1. monoclinic Lu2PdPtP2 (Cm): r2SCAN+SOC (remark: doubtful: it includes the strain energy of another functional's geometry) ΔH_mix relative to LuPtP (P-6m2) and LuPdP (P-6m2) 0.334 meV atom⁻¹